In2 La5 Te2 (Cmce, No. 64) by r2SCAN+rVV10 → avg. Bader charge (La) 1.25 e, avg. Bader charge (In) -1.65 e, avg. Bader charge (Te) -1.47 e
Ca1 Ge1 La1 Zn1 (F4̄3m, No. 216) by r²SCAN → avg. Bader charge (Ca) 1.32 e, avg. Bader charge (La) 1.28 e, avg. Bader charge (Zn) -0.90 e, avg. Bader charge (Ge) -1.70 e
Ca2 Ni4 P3 Zn1 (P4̄m2, No. 115) by r²SCAN → avg. Bader charge (Ca) 1.38 e, avg. Bader charge (Ni) -0.13 e, avg. Bader charge (Zn) 0.20 e, avg. Bader charge (P) -0.82 e
K2 O12 W3 Zr1 (R3̄m, No. 166) by r²SCAN → avg. Bader charge (K) 0.92 e, avg. Bader charge (Zr) 2.72 e, avg. Bader charge (W) 3.20 e, avg. Bader charge (O) -1.18 e
Sc2Cu4Ga3 (Cmce) by r²SCAN → avg. Bader charge (Sc) 1.56 e, avg. Bader charge (Cu) -0.60 e, avg. Bader charge (Ga) -0.24 e
CdPdF4 (I4/mcm) by r²SCAN → avg. Bader charge (Cd) 1.56 e, avg. Bader charge (Pd) 1.17 e, avg. Bader charge (F) -0.68 e
Y2Mg3Ga4 (Cmce) by r²SCAN → avg. Bader charge (Y) 1.49 e, avg. Bader charge (Mg) 1.44 e, avg. Bader charge (Ga) -1.83 e
C₁₀H₁₂ClN₃O (P1̄, No. 2) by r2SCAN+rVV10 → avg. Bader charge (C) 0.38 e, avg. Bader charge (H) 0.18 e, avg. Bader charge (O) -1.26 e, avg. Bader charge (N) -1.32 e, avg. Bader charge (Cl) -0.78 e
ordered Mg₀.₂₅Zn₀.₇₅Cu (P4/mmm, No. 123) by r²SCAN → avg. Bader charge (Mg) 1.59 e, avg. Bader charge (Cu) -0.43 e, avg. Bader charge (Zn) 0.05 e
K2MgPuO6 (Fm-3m) by r²SCAN → avg. Bader charge (K) 0.85 e, avg. Bader charge (Mg) 1.77 e, avg. Bader charge (Pu) 2.81 e, avg. Bader charge (O) -1.05 e
Ga2 S4 Sn1 (Cccm, No. 66) by r²SCAN → avg. Bader charge (Ga) 1.31 e, avg. Bader charge (Sn) 1.19 e, avg. Bader charge (S) -0.95 e
Cl6 Cs1 Th1 Tl1 (P3̄1c, No. 163) by r2SCAN+rVV10 → avg. Bader charge (Cs) 0.89 e, avg. Bader charge (Tl) 0.80 e, avg. Bader charge (Th) 2.61 e, avg. Bader charge (Cl) -0.72 e